## monoclinic Nb6C5, point defect Ag_{Nb} (site 2 of 2), on 1 of 18 sublattice sites
r2SCAN+SOC results
DOS within ~0.4 eV of EF: 0.304 states/eV per atom

## orthorhombic ordered Cd0.6Hg0.4Te (Imm2, #44), (100) slab, 4.6-Å-thick slab
DFT-HSE06 results
calculated min. direct gap: 2.380 eV

## tetragonal Hf2CrIr (P4/mmm, #123)
MACE-MPA-0 (machine-learned potential) results
C44: 67.42 GPa
Poisson's ratio (Hill): 0.312
polycrystalline longitudinal sound velocity: 4.067 km/s
aggregate shear-wave velocity VS: 2.125 km/s
Debye temperature (elastic): 274.9 K

## TiRh6Al5 (Cmmm)
DFT-HSE06 results
DOS within ~0.4 eV of EF: 0.348 states/eV per atom

## InSn2Te3 (P-3m1)
DFT-r2SCAN results
lattice constant a: 4.467 Å
c-axis lattice parameter: 10.95 Å
crystallographic density Dx: 6.451 g/cm3
average distance from each atom to its closest neighbor: 3.155 Å
shortest interatomic distance d_min: 3.150 Å

## cubic Hf7Ta (Im-3m, #229)
RPA@r2SCAN results
formation enthalpy: 0.22 eV per atom

## monoclinic H2NiSeO5 (C2/c, #15), neutral point defect V_{H}, 36-site supercell
DFT-PBEsol results
total magnetic moment per cell: 7.002 μ_B
maximum local spin moment: 1.549 μ_B

## orthorhombic AgCNS, point defect Ge_{S}, on 1 of 8 sublattice sites
DFT-HSE06 results
energy of substitution: 2.39 eV